Simulation summary

Task: estimate the r2SCAN+rVV10 result for the (001) surface plane of Ni₁₂OsTa₇Te₁₂ (No. 10) (nonmagnetic calculation).
Answer: γ_surf 0.19 J m⁻²